Computed values

crystal & symmetry & functional & remark & result \\
\hline
In$_{3}$MgBa$_{4}$ & P4/mmm, no. 123 & r²SCAN & - & cell volume per atom 39.5 A^3/atom \\
Ca2CuGe3 & P6/mmm & r²SCAN & - & enthalpy of formation -0.58 eV per atom \\
OsSrO$_{3}$ & C2/m, no. 12 & r²SCAN & - & calculated lowest direct bandgap 1.13 eV; calculated band gap including spin-orbit coupling 0.98 eV \\
Li$_{4}$SiSe$_{4}$ & Cmcm, no. 63 & HSE & - & calculated E$_{g}$ 2.94 eV \\
IrRh$_{9}$V$_{2}$ & P4/mmm, no. 123 & r²SCAN & - & reflectance at a wavelength of 450 nm 76 %; reflectance at a wavelength of 550 nm 77 %; reflectance at a wavelength of 633 nm 75 %; reflectance at a wavelength of 650 nm 75 % \\
Sn$_{3}$TaTi$_{12}$ & Pmmm, no. 47 & r²SCAN & metallic, and in good metals electrons carry most of the heat & B/G ratio 2.13; speed of longitudinal sound waves 5.42 km s⁻¹; v$_{t}$ 2.91 km s⁻¹; mean sound speed 3.25 km s⁻¹; Θ$_{D}$ 370 K; minimum lattice thermal conductivity 0.91 W/(m·K) \\
ZnMo2O7 & P21 & r²SCAN & - & B/G ratio 0.76; speed of longitudinal sound waves 2.18 km s⁻¹; v$_{t}$ 1.51 km s⁻¹; mean sound speed 1.64 km s⁻¹; Θ$_{D}$ 198 K; minimum lattice thermal conductivity 0.48 W/(m·K) \\
Ag$_{2}$Rb$_{2}$F$_{5}$ & P4/mmm, no. 123 & r²SCAN & - & local magnetic moment on Ag 0.08 μ_B \\
HgY & Pm-3m, no. 221 & r²SCAN & - & calculated E$_{g}$ 0.00 eV \\
V$_{2}$IrSrO$_{8}$ & P-3m1, no. 164 & HSE & - & largest magnitude of the magnetisation integrated over one Ir-centred atomic sphere 0.48 μ_B \\
Y$_{8}$P$_{3}$NSe$_{3}$ & R-3m, no. 166 & r²SCAN & - & 4p orbital population per Se atom (occupied states) 4.6; barycentre of the filled part of the Se 4p band referenced to the Fermi energy -4.72 eV \\
GaCoBi$_{2}$O$_{6}$ & Cm, no. 8 & r²SCAN+U & - & magnetic moment 0.00 μB/atom \\
SnHf$_{4}$SiC$_{2}$ & P-6m2, no. 187 & r²SCAN & - & absorption cross section per unit volume of a small sphere in water from 400 to 700 nm 14 μm²/μm³; absorption cross section per unit volume of a small sphere in water from 700 to 1350 nm 6.8 μm²/μm³ \\
NbTa$_{2}$Sb & Ama2, no. 40 & r²SCAN & - & Fermi-level DOS including spin-orbit effects 0.28 per eV per atom \\
InPd$_{6}$Sc$_{5}$ & Immm, no. 71 & r²SCAN & - & Fermi-level density of states 0.56 per eV per atom \\
ZrGa$_{2}$Cl$_{6}$ & P2$_{1}$/c, no. 14 & r²SCAN+rVV10 & - & cell volume per atom 26.5 A^3/atom \\